Calculations on MgNiO3 (#62) with r2SCAN+U yield an elastic constant (C44) of 81.3 GPa, an elastic constant (C55) of 149 GPa and an elastic constant (C66) of 108 GPa.